Compound; Case; Functional; Remark; Gallium-71 quadrupolar coupling magnitude C_Q averaged across 7 sites where the atom is gallium [MHz]; ⁷¹Ga QCC magnitude (C_Q), min. of 7 sites where the metal is Ga [MHz]; Highest gallium-71 quadrupolar coupling magnitude C_Q across 7 sites where the atom is gallium [MHz]; 1σ scatter in the magnitude of C_Q(⁷¹Ga) over 7 sites occupied by Ga [MHz]; Size of the quadrupole coupling C_Q of ⁷¹Ga (mean over the 3 sites where it's bonded to 3 O and 1 H) [MHz]; Size of the quadrupole coupling C_Q of ⁷¹Ga (mean over the 4 sites where it's bonded to 4 O and 1 H) [MHz]
low-density amorphous InGaZnO4 (5.53 g/cm³); nearest metal to an H on metal at interstitial H (charge -1); HSE06 on r2SCAN geometries; "such values missed their lab check; a learned potential made the glass; most sites include a lasting rearrangement of the glass; most sites probably have a lower form"; 21.8; 7.9; 34.8; 9.5; 30.2; 15.5